Calculated properties

With HSE06, we obtain for monoclinic I5 In2 K3 (C2/m) a calculated energy gap of 2.98 eV.

With HSE06, we obtain for rhombohedral Br6 Cd1 Li2 Sn1 (R3) a calculated energy gap of 3.35 eV.

With HSE06, we obtain for triclinic Cs2 Cu2 Te3 (P-1) a calculated energy gap of 1.02 eV.

With HSE06, we obtain for orthorhombic Hg1 Na2 S2 (Pbca) a calculated energy gap of 3.29 eV.